Calculated properties

At the mBJ level, PbZnO2 (P4mm) (+2.4% uniaxial strain along [110]) (remark: doubtful) shows an electron effective mass of 0.76 m_e.